* gas-phase ion-pair formation e⁻ + iPrCpH → C5H5⁻ (SMILES [C]1=CC=CC1) + iPr⁺ + e⁻, parent molecule: 1-isopropylcyclopentadiene: B2GP-PLYP-D3(BJ)//ωB97X-D3(BJ) (remark: not checked against measurements) thermochemical onset at 0 K 10.55 eV
* NHNH/Ru(10-11) adsorption system: detailed balance with unit sticking on rev-vdW-DF2 (remark: this method missed its lab check on binding energies) log10 of the thermal desorption rate constant k_des in s⁻¹ at 200 °C -17.7, log10 of the thermal desorption rate constant k_des in s⁻¹ at 300 °C -11.6, log10 of the thermal desorption rate constant k_des in s⁻¹ at 400 °C -7.3
* amorphous TiO2 surface bearing 4.1 OH groups per nm², MoCl5 adsorbed on a full inhibitor layer of butylphosphonic acid (bound by BuPO3H2 + OH* → PC4H10O3* + H2O; 3.4 per nm²), A = 1.46 nm², P = 10 Pa: transition-state theory on optB88-vdW//r2SCAN+rVV10 (remark: not checked against measurements; one patch of a glass that a learned potential made; with estimated vibrations) log10 of the equilibrium fractional coverage by the intact molecule at 400 °C, ignoring reactions -6.3
* methylated amorphous SiO2 (a model of SiOCH), with 2.8 Si-CH3 and 1.4 OH per nm², reaction O-H* + MoOF4 → O-MoOF3* + HF, 1.45 nm² cell, gas at 10 Pa: transition-state theory on rev-vdW-DF2//r2SCAN+rVV10 (remark: this method missed its lab check on sticking probabilities; one patch of a glass that a learned potential made; the slab may have a lower form) Arrhenius activation energy E_a with the adsorbed state as initial state, T = 250 °C 0.68 eV, common logarithm of the forward reaction rate coefficient (per second, from the adsorbed state) at 250 °C 5.9, log10(k_rev/s⁻¹) at 250 °C 8.4, log10 of the reaction probability per impingement at T = 250 °C -5.4